LAK on r2SCAN geometries gives an O atom (bonded to 2 In and 1 Ga; 2.44 Å from the defect) at an O vacancy holding two H (charge +2; as one H on metal and a hydroxyl; the missing O was bonded to 3 In and 1 Zn; nearest metals In at 2.1 Å, In at 2.1 Å, In at 2.6 Å, Zn at 2.7 Å and Ga at 3.2 Å) in amorphous InGaZnO4 (cooled at 3 K/ps) (remark: such values missed their lab check; a learned potential made the glass) a quadrupole coupling C_Q of ¹⁷O of 4.85 MHz.